Computed values

Y6C2N in C2/m, (010) surface, 5.3 Å film; r2SCAN+SOC; density of states within about 0.2 eV of the Fermi level 0.981 states/eV per atom
AlIn₃Pd₄ in P4/mmm, neutral palladium antisite on the aluminum site (Pd_Al), 32-atom host supercell, chemical potentials taken from the elemental phases; hybrid DFT (HSE06) (remark: doubtful: it includes the strain energy of another functional's geometry); formation energy 1.31 eV
BaSe₃ in Cmcm, (001) face, t_film = 8.8 Å; DFT-PBEsol; electron affinity 3.75 eV
Ba₂Ni₂Rh in R3̄m; DFT-PBEsol; lowest optical phonon at the zone centre (negative if imaginary) 27.85 cm⁻¹
InLa₄Rh in C2/c, (001) face, t_film = 5.6 Å; DFT-PBEsol; surface energy 0.89 J/m²
CoCuIn₂ in P6/mmm, substitutional cadmium impurity at the indium site (Cd_In) (next to 6 Cu), substituted fraction x = 1/18; DFT (r2SCAN); substitution energy 0.16 eV
BaOSZn in P3m1, (112̄0) face, t_film = 8.0 Å; DFT (r2SCAN); calculated smallest direct gap 2.979 eV
Y2Pt3Cu in P63/mmc, (10-10) surface, 4.7 Å film; optB88-vdW; work function 3.79 eV
Ge₃Mo₂ in C2/m, neutral molybdenum self-interstitial (Moᵢ), 30-atom host supercell, Mo-rich regime; DFT (r2SCAN); formation energy 0.32 eV
Ra2ScSbO6 in Fm-3m, Mg substituting for Sc, 1 in 4; DFT (r2SCAN) (remark: doubtful); net spin moment of the cell 0.330 μB; largest spin moment on one atom 0.031 μB
La₄OZn₂ in I4/mmm, (001) face, t_film = 21.8 Å; hybrid DFT (HSE06); calculated band gap 0.00 eV
GeIrY in Pnma, (110) face, t_film = 5.4 Å; DFT-PBEsol; surface energy 1.88 J/m²
AuCuInIrSc₄ in P2/m; DFT-PBEsol; formation energy -0.66 eV per atom
Cd₄SeTe₃ in Amm2; DFT (r2SCAN); bulk modulus 43 GPa
AgCuIn2Bi2 in F222, (110) surface, 7.2 Å film; r2SCAN+SOC (remark: doubtful: it includes the strain energy of another functional's geometry); surface energy 0.33 J/m²
AsHf₂P in R3m; DFT-PBEsol; elastic constant C33 245.4 GPa; elastic constant C44 125.6 GPa; Poisson's ratio (Hill average) 0.255; longitudinal speed of sound in a polycrystal 4.966 km/s; transverse speed of sound in a polycrystal 2.848 km/s; elastic Debye temperature 357.4 K
Au₅Pd₄Sc in P1̄, (001) face, t_film = 6.1 Å; WC; density of states within about 0.2 eV of the Fermi level 0.332 states/eV per atom
La₂Sr in P3̄m1, (101̄0) face, t_film = 16.4 Å; DFT (r2SCAN); surface energy 0.60 J/m²
CaO₅Sr₄ in I4/m; DFT-PBEsol; lowest optical phonon at the zone centre (negative if imaginary) 120.1 cm⁻¹
As₂GaIn₆P₅ in Cm, neutral indium vacancy defect (Vac_In) (site 3 of 6), periodic cell with 42 atoms; r2SCAN+D3(BJ); calculated gap between filled and empty levels 0.000 eV
HfPtZn in Cmcm; SG4; density of states within about 0.2 eV of the Fermi level 0.402 states/eV per atom
TiW2Mn in P4/nmm, (100) surface, 8.6 Å film; MACE-MPA-0 (machine-learned potential); surface energy 2.65 J/m²
Hf₅MnRh₄ in P4/mmm, (110) face, t_film = 9.0 Å; DFT (LDA); work function 3.96 eV
Ag2ZnBr4 in P-42m; DFT (r2SCAN); bulk modulus 16 GPa
HfMgSn₂ in R3̄m, (101̄0) face, t_film = 3.8 Å; DFT (r2SCAN); work function 4.15 eV
AgAl₄Ge₂Y in R3̄m, (112̄0) face, t_film = 10.5 Å; DFT (r2SCAN); surface energy 1.07 J/m²
Mo₉W₂ in C2/m, (001) face, t_film = 10.9 Å; DFT-PBEsol; surface energy 3.65 J/m²
FeMnNi₄Pd₂ in Pm, substitutional platinum impurity at the palladium site (Pt_Pd) (site 2 of 4), 12.5% Pt substitution; DFT-PBEsol; lattice constant a 7.261 Å; lattice constant b 3.632 Å; lattice constant c 8.109 Å; mean distance from the doped site to its 12 nearest neighbours 2.595 Å; change in volume per atom 0.172 %
Li₄H₁₆As₃PC₄O₁₂ in P1; r2SCAN+D3(BJ) (remark: doubtful: the cell isn't fully relaxed); formation energy -1.10 eV per atom
O₆PbSrTi₂ in C2/m, neutral titanium antisite on the strontium site (Ti_Sr), periodic cell with 40 atoms; HISS; calculated widest gap near the Fermi level 2.253 eV; calculated gap between filled and empty levels 1.547 eV; net spin moment of the cell 2 μB; largest spin moment on one atom 0.686 μB [experimental value: Pb0.5Sr0.5TiO3 (alloy): optical gap = 3.55 eV (film)]
Ru₂TaTi₃ in P4/mmm, substitutional zirconium impurity at the tantalum site (Zr_Ta), substituted fraction x = 1/4; DFT-PBEsol; substitution energy 0.10 eV
Cl₆GeKV in P312, (112̄0) face, t_film = 13.0 Å; hybrid DFT (HSE06); calculated band gap 2.37 eV